First-principles data

According to a mean-field microkinetic model on rev-vdW-DF2 (worse than guessing on published processes), Mo thermal ALD on Mo(110) with MoO$_2$I$_2$ as the precursor and Si$_2$H$_6$ as the co-reactant (doses: 10 Pa for 2 s then 100 Pa for 10 s, with 5 s purges) (remark: this model missed its lab check; some by-products' volatility is assumed; saturation is unsure, as dense layers rebuild the surface; no growth of Mo, with solid SiO2 favoured; that may be false, as this functional puts deposition too far uphill) has a net Mo growth per cycle at 100 °C of 0.00 atoms/nm², a net Mo growth per cycle at 300 °C of 0.00 atoms/nm² and a net Mo growth per cycle at 400 °C of 0.00 atoms/nm².